First-principles data

According to HSE06 ΔSCF, a Si atom (bonded to 1 O at 1.68 Å and 3 Si at 2.36 to 2.38 Å; 1.9 Å from the defect's centre; 2.6 Å into the Si from the interface) at a regular Si-Si bond with added Cl (charge 0; spin moment 1 μB; 1.0 Å into the Si from the interface) in a stack of structural model 2 of SiO2 on (001)-oriented Si (remark: atoms' shifts narrowly missed their lab check; one small model of the interface; the mean of any spin-split line; the named bond stays whole, and another breaks; the frozen core made Si's shifts 12% too large in test molecules) has a Si 2p core-level shift relative to the mean binding energy inside defect-free Si of 1.11 eV.